Calculated properties

Crystal & Symmetry & Functional & Narrowing of HSE06's band gap by spin-orbit coupling [eV] \\
\hline
Mg2PbBi2 & P-3m1 & HSE06 with spin-orbit coupling & 0.66 \\